Sr$_{3}$SiP$_{4}$ (space group Pnma, orthorhombic)
functional: r2SCAN
isochoric specific heat at 298 K: 0.437 J/(g K)

AgAuTe (space group C2/m, monoclinic)
functional: HSE06 with spin–orbit coupling
undoped conductivity over relaxation time (best conducting, 300 K): 98 ×10¹⁸ per Ω m s
undoped conductivity over relaxation time (best conducting, 600 K): 99 ×10¹⁸ per Ω m s
undoped conductivity over relaxation time (best conducting, 900 K): 100 ×10¹⁸ per Ω m s
undoped conductivity over relaxation time (second, 300 K): 71 ×10¹⁸ per Ω m s
undoped conductivity over relaxation time (second, 600 K): 72 ×10¹⁸ per Ω m s
undoped conductivity over relaxation time (second, 900 K): 73 ×10¹⁸ per Ω m s

K4BeAs2 (space group R-3m)
functional: r2SCAN with spin–orbit coupling
remark: The undoped crystal's own electrons and holes change the coefficient by 10 μV/K or more up to 10¹⁸ per cm³ at 900 K, and the second set's often at heavier doping and lower temperature too. Those values hang on the gap, and on giving electrons and holes the same relaxation time. r2SCAN usually makes a gap too narrow. HSE06 gives these bands a gap of 1.55 eV; The holes are so heavy that they may hop rather than move in bands, which the calculation assumes
undoped conductivity over relaxation time (900 K): 0.0041 ×10¹⁸ per Ω m s

SrAg2SnSe4 (space group I222)
functional: HSE06 with spin–orbit coupling
undoped Seebeck coefficient with scattering by density of states (300 K): -421 μV/K
undoped Seebeck coefficient with scattering by density of states (600 K): -212 μV/K
undoped Seebeck coefficient with scattering by density of states (900 K): -119 μV/K